| crystal | system | theory | remark | result |
|---|---|---|---|---|
| In-Ga-Zn oxide (amorphous, 2:1:1 metal atomic ratio) | O atom (bonded to 2 In and 2 Zn; 2.56 Å from the defect) at interstitial H (charge -1; as H on metal; nearest metals Zn at 1.7 Å, Zn at 1.8 Å, In at 2.1 Å, In at 3.1 Å and In at 3.3 Å) | LAK on r²SCAN geometries | such values missed their lab check; a learned potential made the glass; usually not the lowest form at this charge | quadrupole coupling C_Q of ¹⁷O -3.19 MHz |
| amorphous InGaZnO4 | O atom (bonded to 2 In and 1 Ga; 3.38 Å from the defect) at an O vacancy holding one H (charge -1; as H on metal; the missing O was bonded to 1 In, 1 Ga and 1 Zn; nearest metals In at 1.5 Å, Ga at 1.6 Å, Ga at 2.6 Å, Ga at 3.5 Å and Ga at 3.6 Å) | LAK on r²SCAN geometries | such values missed their lab check; a learned potential made the glass; the structure isn't a minimum in HSE06; metals trap two of the electrons, and in HSE06 such forms are almost never as stable as charge +1 | quadrupole coupling C_Q of ¹⁷O 4.54 MHz |
| Ga-Zn-O in the amorphous phase (Ga:Zn at. ratio 5:1) | O atom (bonded to 3 Ga; 2.83 Å from the defect) at interstitial H (charge -1; as a hydroxyl; nearest metals Zn at 2.4 Å, Ga at 2.4 Å, Ga at 2.9 Å, Ga at 3.1 Å and Ga at 3.6 Å) | LAK on r²SCAN geometries | such values missed their lab check; a learned potential made the glass; metals trap two of the electrons, and in HSE06 such forms are almost never as stable as charge +1; includes a lasting rearrangement of the glass | quadrupole coupling C_Q of ¹⁷O 5.51 MHz |
| In-Ga-Zn oxide (amorphous, 10:1:1 metal atomic ratio) | O atom (bonded to 3 In at 2.03 to 2.16 Å), quenched sample no. 2, free of defects | HSE06 on r²SCAN geometries | such values missed their lab check; a learned potential made the glass | quadrupole coupling C_Q of ¹⁷O 5.47 MHz |
| In-Ga-Zn oxide (amorphous, 4:2:3 metal atomic ratio) | O atom (bonded to 1 In and 2 Ga at 1.84 to 2.23 Å), quenched sample no. 4, free of defects | r²SCAN with semicore states | such values missed their lab check; a learned potential made the glass; the sign means little, as η is near 1 | quadrupole coupling C_Q of ¹⁷O 5.29 MHz |
| amorphous Ga2O3 | O atom (bonded to 3 Ga at 1.85 to 1.87 Å), defect-free, quenched sample 4 | LAK on r²SCAN geometries | such values missed their lab check; a learned potential made the glass | quadrupole coupling C_Q of ¹⁷O 5.75 MHz |
| In-Ga-O in the amorphous phase (In:Ga at. ratio 3:1) | O atom (neighbours In at 2.15 Å (which has 5 O), In at 2.16 Å (5 O), In at 2.30 Å (6 O), In at 2.33 Å (6 O); 1.95 Å from the defect) at an O vacancy (charge +2; the missing O was bonded to 4 In; nearest metals In at 2.0 Å, In at 2.2 Å, In at 2.3 Å, In at 3.0 Å and Ga at 3.2 Å) | r2SCAN | such values missed their lab check; a learned potential made the glass | quadrupole coupling C_Q of ¹⁷O -2.82 MHz; field-gradient asymmetry η 0.63 |
| amorphous In-Zn oxide (In:Zn = 1:1) | O atom (bonded to 2 In and 1 Zn; 1.47 Å from the defect) at interstitial H (charge +1; as a hydroxyl; nearest metals Zn at 2.2 Å, Zn at 2.3 Å, In at 2.4 Å, Zn at 2.8 Å and In at 2.9 Å) | LAK on r²SCAN geometries | such values missed their lab check; a learned potential made the glass | quadrupole coupling C_Q of ¹⁷O 2.91 MHz |
| In-Ga-Zn oxide (amorphous, 3:1:2 metal atomic ratio) | O atom (bonded to 2 In and 2 Zn; 2.58 Å from the defect) at an O vacancy holding one H (charge +1; as H on metal; the missing O was bonded to 3 In and 1 Ga; nearest metals In at 2.0 Å, In at 2.2 Å, In at 2.3 Å, Ga at 2.8 Å and Zn at 3.2 Å) | HSE06 on r²SCAN geometries | such values missed their lab check; a learned potential made the glass | quadrupole coupling C_Q of ¹⁷O -1.67 MHz |
| In-Ga-Zn oxide (amorphous, 1:1:2 metal atomic ratio) | O atom (bonded to 2 In, 1 Ga and 1 Zn; 2.88 Å from the defect) at interstitial H (charge -1; as a hydroxyl; nearest metals Zn at 2.3 Å, Zn at 2.3 Å, Ga at 2.5 Å, Ga at 2.8 Å and In at 3.0 Å) | LAK on r²SCAN geometries | such values missed their lab check; a learned potential made the glass; metals trap two of the electrons, and in HSE06 such forms are almost never as stable as charge +1 | quadrupole coupling C_Q of ¹⁷O 3.10 MHz |
| In-Ga-Zn oxide (amorphous, 2:1:3 metal atomic ratio) | O atom (bonded to 3 In and 1 Zn; to 2 In and 2 Zn without the defect; 3.39 Å from the defect) at an O vacancy (charge +2; the missing O was bonded to 1 In, 1 Ga and 2 Zn; nearest metals Zn at 1.8 Å, In at 2.1 Å, Zn at 2.5 Å, Ga at 2.7 Å and Zn at 3.1 Å) | HSE06 on r²SCAN geometries | such values missed their lab check; a learned potential made the glass; includes a lasting rearrangement of the glass | quadrupole coupling C_Q of ¹⁷O -2.51 MHz |
| In-Ga-Zn oxide (amorphous, 5:1:6 metal atomic ratio) | O atom (bonded to 1 In and 3 Zn; 3.99 Å from the defect) at interstitial H (charge -1; as a hydroxyl; nearest metals Zn at 2.5 Å, In at 2.6 Å, In at 2.6 Å, Ga at 2.7 Å and Zn at 2.9 Å) | HSE06 on r²SCAN geometries | such values missed their lab check; a learned potential made the glass; it may ionize in a larger cell; metals trap two of the electrons, and in HSE06 such forms are almost never as stable as charge +1 | quadrupole coupling C_Q of ¹⁷O -2.24 MHz |
| Ga-Zn-O in the amorphous phase (Ga:Zn at. ratio 2:1) | O atom (bonded to 2 Ga and 1 Zn at 1.85 to 1.87 Å), quenched sample no. 2, free of defects | LAK on r²SCAN geometries | such values missed their lab check; a learned potential made the glass | quadrupole coupling C_Q of ¹⁷O 4.61 MHz |
| In-Ga-O in the amorphous phase (In:Ga at. ratio 1:2) | O atom (bonded to 1 In and 2 Ga at 1.84 to 2.15 Å), quenched sample no. 1, free of defects | LAK on r²SCAN geometries | such values missed their lab check; a learned potential made the glass | quadrupole coupling C_Q of ¹⁷O 4.70 MHz |
| amorphous In-Ga oxide (In:Ga = 1:1) | O atom (bonded to 1 In and 2 Ga; 1.79 Å from the defect) at interstitial H (charge +1; as a hydroxyl; nearest metals Ga at 2.4 Å, In at 2.7 Å, In at 2.8 Å, Ga at 3.1 Å and Ga at 3.3 Å) | LAK on r²SCAN geometries | such values missed their lab check; a learned potential made the glass | quadrupole coupling C_Q of ¹⁷O 4.00 MHz |
| In-Ga-O in the amorphous phase (In:Ga at. ratio 1:5) | O atom (bonded to 3 Ga; 2.74 Å from the defect) at an O vacancy holding one H (charge -1; as H on metal; the missing O was bonded to 1 In and 2 Ga; nearest metals Ga at 1.9 Å, In at 2.0 Å, Ga at 2.4 Å, Ga at 3.4 Å and Ga at 3.6 Å) | LAK on r²SCAN geometries | such values missed their lab check; a learned potential made the glass; metals trap two of the electrons, and in HSE06 such forms are almost never as stable as charge +1 | quadrupole coupling C_Q of ¹⁷O 6.11 MHz |
| In-Ga-Zn oxide (amorphous, 1:4:1 metal atomic ratio) | O atom (bonded to 3 Ga at 1.83 to 1.96 Å), quenched sample no. 2, free of defects | r2SCAN | such values missed their lab check; a learned potential made the glass | quadrupole coupling C_Q of ¹⁷O 5.17 MHz; field-gradient asymmetry η 0.66 |
| In-Zn-O in the amorphous phase (In:Zn at. ratio 1:2) | O atom (bonded to 2 In and 2 Zn; 3.83 Å from the defect) at an O vacancy (charge +2; the missing O was bonded to 2 In and 2 Zn; nearest metals In at 2.2 Å, Zn at 2.3 Å, Zn at 2.4 Å, In at 2.6 Å and Zn at 3.4 Å) | HSE06 on r²SCAN geometries | such values missed their lab check; a learned potential made the glass; includes a lasting rearrangement of the glass; the sign means little, as η is near 1 | quadrupole coupling C_Q of ¹⁷O 4.22 MHz |
| amorphous In-Ga-Zn oxide (In:Ga:Zn = 2:1:2) | O atom (bonded to 1 In and 3 Zn; 3.98 Å from the defect) at interstitial H (charge -1; as H on metal; nearest metals Zn at 1.6 Å, In at 2.1 Å, Zn at 2.5 Å, Ga at 2.5 Å and Zn at 3.2 Å) | LAK on r²SCAN geometries | such values missed their lab check; a learned potential made the glass; usually not the lowest form at this charge; includes a lasting rearrangement of the glass | quadrupole coupling C_Q of ¹⁷O 1.79 MHz |
| In-Zn-O in the amorphous phase (In:Zn at. ratio 5:1) | O atom (bonded to 3 In and 1 Zn; 2.65 Å from the defect) at an O vacancy holding one H (charge +1; as H on metal; the missing O was bonded to 4 In; nearest metals In at 2.2 Å, In at 2.3 Å, In at 2.5 Å, In at 2.7 Å and Zn at 2.9 Å) | HSE06 on r²SCAN geometries | such values missed their lab check; a learned potential made the glass | quadrupole coupling C_Q of ¹⁷O -2.05 MHz |
| In-Ga-Zn oxide (amorphous, 5:1:3 metal atomic ratio) | O atom (bonded to 2 Ga and 1 Zn; 2.69 Å from the defect) at interstitial H (charge -1; as H on metal; nearest metals In at 1.8 Å, Ga at 2.0 Å, Ga at 2.6 Å, Zn at 2.8 Å and In at 3.4 Å) | LAK on r²SCAN geometries | such values missed their lab check; a learned potential made the glass; usually not the lowest form at this charge | quadrupole coupling C_Q of ¹⁷O 4.32 MHz |
| In-Ga-Zn oxide (amorphous, 3:1:1 metal atomic ratio) | O atom (bonded to 1 In, 1 Ga and 2 Zn; 2.93 Å from the defect) at an O vacancy holding one H (charge -1; as H on metal; the missing O was bonded to 2 In and 2 Zn; nearest metals Ga at 1.6 Å, In at 1.6 Å, Zn at 2.1 Å, Ga at 3.2 Å and Zn at 3.4 Å) | r2SCAN | such values missed their lab check; a learned potential made the glass; it may ionize in a larger cell; metals trap two of the electrons, and in HSE06 such forms are almost never as stable as charge +1; the sign means little, as η is near 1 | quadrupole coupling C_Q of ¹⁷O 2.56 MHz; field-gradient asymmetry η 0.94 |
| amorphous In₂O₃ | O atom (bonded to 4 In at 2.15 to 2.30 Å), quenched sample no. 1, free of defects | LAK on r²SCAN geometries | such values missed their lab check; a learned potential made the glass | quadrupole coupling C_Q of ¹⁷O 2.58 MHz |
| In-Ga-Zn oxide (amorphous, 2:2:1 metal atomic ratio) | O atom (bonded to 1 In, 1 Ga and 1 Zn; 3.80 Å from the defect) at interstitial H (charge -1; as a hydroxyl; nearest metals Ga at 2.4 Å, In at 2.6 Å, In at 2.6 Å, In at 2.6 Å and In at 2.9 Å) | HSE06 on r²SCAN geometries | such values missed their lab check; a learned potential made the glass; it may ionize in a larger cell; metals trap two of the electrons, and in HSE06 such forms are almost never as stable as charge +1 | quadrupole coupling C_Q of ¹⁷O 6.21 MHz |